First-principles data

transition-state theory on HSE06-D3(BJ)//r²SCAN+rVV10 gives the reaction ZnEt* → Zn* + Et* (further dissociation; following ZnEt2 → ZnEt* + Et*; the grafted Zn is bonded to one O of the surface) on bare wurtzite ZnO(10-10) (1.34 nm² cell) (remark: not checked against measurements; a lower path may exist) a log₁₀ of the first-order rate constant for barrier crossing at 100 °C, in s⁻¹ of -18.6, a log₁₀ of the first-order rate constant for barrier crossing at 200 °C, in s⁻¹ of -12.0, a log₁₀ of the first-order rate constant for barrier crossing at 300 °C, in s⁻¹ of -7.7 and a log₁₀ of the first-order rate constant for barrier crossing at 400 °C, in s⁻¹ of -4.6.

transition-state theory on RPBE//r²SCAN+rVV10 predicts that the reaction O-Si(OH)(OEt)2* + H2O → O-Si(OH)2(OEt)* + EtOH (co-reactant's ligand exchange; following O-H* + Si(OEt)4 → O-Si(OEt)3* + EtOH and then O-Si(OEt)3* + H2O → O-Si(OH)(OEt)2* + EtOH; the grafted Si is bonded to one O of the surface) on α-cristobalite SiO2(101) with 4.9 single silanols per nm² (1.63 nm² cell) (remark: r2SCAN+rVV10 missed its lab check on barriers; a higher saddle may lie on the way) has a log10 of the rate constant (s⁻¹) for reaction from the adsorbed state at 300 °C of 0.9.

transition-state theory on rev-vdW-DF2//r²SCAN+rVV10 predicts that the reaction CCTBA → CO* + C11H10Co2O5* (dissociative adsorption) on bare Cu(111) (0.88 nm² cell) (remark: r2SCAN+rVV10 missed its lab check on barriers) has a log10 of the rate constant in s⁻¹ from the adsorbed state at 100 °C of 9.9, a log10 of the rate constant in s⁻¹ from the adsorbed state at 200 °C of 10.5, a log10 of the rate constant in s⁻¹ from the adsorbed state at 300 °C of 10.9 and a log10 of the rate constant in s⁻¹ from the adsorbed state at 400 °C of 11.2.

transition-state theory on rev-vdW-DF2//r²SCAN+rVV10 gives the reaction AlCl3 → AlCl2* + Cl* (dissociative adsorption) on adsorbate-free anatase TiO<sub>2</sub>(101) (simulation cell of area 1.16 nm²) (remark: r2SCAN+rVV10 missed its lab check on barriers) a log10 of the rate constant (s⁻¹) for reaction from the adsorbed state at 100 °C of -0.1, a log10 of the rate constant (s⁻¹) for reaction from the adsorbed state at 200 °C of 2.6, a log10 of the rate constant (s⁻¹) for reaction from the adsorbed state at 300 °C of 4.3 and a log10 of the rate constant (s⁻¹) for reaction from the adsorbed state at 400 °C of 5.5.